## cubic La2O3 [Ia-3], S on O's site
HSE results
r_min(S–La), charge state q = -1: 2.66 Å
magnitude of the S displacement from its lattice site for defect charge -1: 0.48 Å